TaMnO4 (P-1), temperature: 300, grain: 20
functional: Boltzmann equation in PET-OMat, on a structure that the potential relaxed and DFT didn't
phonon ⟨Γ/ω⟩ at 300 K (MLIP, BTE): 1.72 %
ratio of coherences' conductivity κ_C to total lattice thermal conductivity at 300 K (Boltzmann equation, machine-learned force field): 4.73 %
MLIP-BTE ratio of four-phonon to total scattering for heat-conducting modes at T = 300 K: 3.6 %
phonon mean free path at 50% cumulative lattice thermal conductivity at 300 K (BTE, machine-learning potential): 35.2 nm

CrIn3O6 (Ia-3), temperature: 300
functional: Boltzmann equation in PET-OMat, on a structure that the potential relaxed and DFT didn't
phonon ⟨Γ/ω⟩ at 300 K (MLIP, BTE): 1.32 %
ratio of coherences' conductivity κ_C to total lattice thermal conductivity at 300 K (Boltzmann equation, machine-learned force field): 5.12 %
MLIP-BTE ratio of four-phonon to total scattering for heat-conducting modes at T = 300 K: 2.2 %
phonon mean free path at 50% cumulative lattice thermal conductivity at 300 K (BTE, machine-learning potential): 138.4 nm

InZn2AgPo4 (I-42m), temperature: 300
functional: Boltzmann equation in PET-MAD, on a structure that the potential relaxed and DFT didn't
phonon ⟨Γ/ω⟩ at 300 K (MLIP, BTE): 1.40 %
ratio of coherences' conductivity κ_C to total lattice thermal conductivity at 300 K (Boltzmann equation, machine-learned force field): 1.00 %
MLIP-BTE ratio of four-phonon to total scattering for heat-conducting modes at T = 300 K: 22.0 %
phonon mean free path at 50% cumulative lattice thermal conductivity at 300 K (BTE, machine-learning potential): 128.1 nm

VSc3O6 (R-3), temperature: 300
functional: Boltzmann equation in PET-OMat, on a structure that the potential relaxed and DFT didn't
phonon ⟨Γ/ω⟩ at 300 K (MLIP, BTE): 1.80 %
ratio of coherences' conductivity κ_C to total lattice thermal conductivity at 300 K (Boltzmann equation, machine-learned force field): 8.48 %
MLIP-BTE ratio of four-phonon to total scattering for heat-conducting modes at T = 300 K: 3.0 %
phonon mean free path at 50% cumulative lattice thermal conductivity at 300 K (BTE, machine-learning potential): 37.3 nm